DFT results

We ran r2SCAN with spin–orbit coupling on holes in SiSeS (space group Ima2, #46) and found that its thermoelectric power at 900 K and a carrier density of 1e+18 cm⁻³ is 759 μV K⁻¹, its thermoelectric power at 900 K and a carrier density of 1e+19 cm⁻³ is 561 μV K⁻¹, its thermoelectric power at 900 K and a carrier density of 1e+20 cm⁻³ is 363 μV K⁻¹ and its thermoelectric power at 900 K and a carrier density of 1e+21 cm⁻³ is 166 μV K⁻¹.